silylated a-SiO2 (OSiMe3: 2.1 nm⁻², OH: 2.1 nm⁻²), etch step (*O)3Si(OH) + HF(g) + NH3(g) → (*O)2SiF(OH) + *OH + NH3(g) (HF breaking the Si-O back bond, with NH3 as the proton's relay), initial d(Si-O) = 1.60, 1.61, 1.62, 1.65 Å at the reacting Si, 1.61 Å bond broken, cell area 1.45 nm²
functional: transition-state theory on rev-vdW-DF2//r2SCAN+rVV10
remark: r2SCAN+rVV10 missed its lab check on barriers; a lower path may exist; a proton is already shared or passed in the adsorbed state; one patch of a glass that a learned potential made; one site of one small amorphous model; the products lie above the transition state
log10 of the rate constant of crossing the barrier in s⁻¹ (from the adsorbed state, 25 °C): -14.5
log10 of the rate constant of crossing the barrier in s⁻¹ (from the adsorbed state, 250 °C): -2.5
log10 of the rate constant of crossing the barrier in s⁻¹ (from the adsorbed state, 600 °C): 4.0

chlorine-passivated (2×1) reconstruction of the germanium (001) surface, outside the reaction site, reaction Br* + H* → HBr(g) (recombinative desorption) at the two atoms of one dimer (Ge-Br and Ge-H), periodic surface cell, 2.56 nm²
functional: transition-state theory on RPBE//r2SCAN+rVV10
remark: r2SCAN+rVV10 missed its lab check on barriers; the products lie above the transition state
log10 of the rate constant of crossing the barrier in s⁻¹ (300 °C): 2.1
log10 of the rate constant of crossing the barrier in s⁻¹ (400 °C): 3.7
log10 of the rate constant of crossing the barrier in s⁻¹ (500 °C): 4.9

amorphous InGaZnO4 surface with 6.9 OH groups per square nanometer, reaction O-H* + AlMe2(OiPr) → O-AlMe(OiPr)* + CH4 (first ligand exchange), slab area 1.16 nm² per cell
functional: transition-state theory on RPBE//r2SCAN+rVV10
remark: r2SCAN+rVV10 missed its lab check on barriers; one patch of a glass that a learned potential made
log10 of the rate constant of crossing the barrier in s⁻¹ (from the adsorbed state, 100 °C): 4.3
log10 of the rate constant of crossing the barrier in s⁻¹ (from the adsorbed state, 200 °C): 6.2
log10 of the rate constant of crossing the barrier in s⁻¹ (from the adsorbed state, 300 °C): 7.4
log10 of the rate constant of crossing the barrier in s⁻¹ (from the adsorbed state, 400 °C): 8.3

hydroxylated β-Ga2O3(010) with 5.8 terminal and 5.8 bridging OH/nm², reaction O-H* + Sn(OMe)4 → O-Sn(OMe)3* + MeOH (first ligand exchange), periodic surface cell, 1.37 nm²
functional: transition-state theory on HSE06-D3(BJ)//r2SCAN+rVV10
remark: r2SCAN+rVV10 missed its lab check on barriers; a higher saddle may lie on the way; other bonds change too; the products lie above the transition state
log10 of the rate constant of crossing the barrier in s⁻¹ (from the adsorbed state, 100 °C): -5.0
log10 of the rate constant of crossing the barrier in s⁻¹ (from the adsorbed state, 200 °C): -1.1
log10 of the rate constant of crossing the barrier in s⁻¹ (from the adsorbed state, 300 °C): 1.4
log10 of the rate constant of crossing the barrier in s⁻¹ (from the adsorbed state, 400 °C): 3.2

bare InAs(110), reaction WF6 → WF5* + F* (dissociative adsorption), 1.57 nm² cell
functional: transition-state theory on r2SCAN+rVV10
remark: this method missed its lab check on barriers
log10 of the rate constant of crossing the barrier in s⁻¹ (from the adsorbed state, 300 °C): 4.7
log10 of the rate constant of crossing the barrier in s⁻¹ (from the adsorbed state, 400 °C): 5.9

otherwise H-terminated diamond(001)-(2×1) surface, reaction PH2* → PH* + H* (decomposition of an adsorbed fragment; the group's H moves to a surface C atom that is bonded to its site) at the two atoms of one dimer (C-PH2 and bare C), periodic surface cell, 1.01 nm²
functional: transition-state theory on rev-vdW-DF2//r2SCAN+rVV10
remark: r2SCAN+rVV10 missed its lab check on barriers
log10 of the rate constant of crossing the barrier in s⁻¹ (700 °C): 10.4
log10 of the rate constant of crossing the barrier in s⁻¹ (900 °C): 10.9
log10 of the rate constant of crossing the barrier in s⁻¹ (1100 °C): 11.2

hydroxylated m-HfO2(-111) (2.3 terminal OH nm⁻², 2.3 bridging OH nm⁻²), reaction O-H* + AlMeCl2 → O-AlCl2* + CH4 (first ligand exchange), slab area 1.31 nm² per cell
functional: transition-state theory on r2SCAN+rVV10
remark: this method missed its lab check on barriers; a barrierless path may exist
log10 of the rate constant of crossing the barrier in s⁻¹ (from the adsorbed state, 100 °C): 3.4
log10 of the rate constant of crossing the barrier in s⁻¹ (from the adsorbed state, 200 °C): 5.3
log10 of the rate constant of crossing the barrier in s⁻¹ (from the adsorbed state, 300 °C): 6.6
log10 of the rate constant of crossing the barrier in s⁻¹ (from the adsorbed state, 400 °C): 7.5

otherwise clean GaAs(110) surface, reaction C2H5* + H* → C2H6(g) (recombinative desorption) at two top atoms that face each other across a trough (Ga-C2H5 and As-H), periodic surface cell, 1.35 nm²
functional: transition-state theory on HSE06-D3(BJ)//r2SCAN+rVV10
remark: r2SCAN+rVV10 missed its lab check on barriers
log10 of the rate constant of crossing the barrier in s⁻¹ (400 °C): 4.9
log10 of the rate constant of crossing the barrier in s⁻¹ (550 °C): 6.3
log10 of the rate constant of crossing the barrier in s⁻¹ (700 °C): 7.3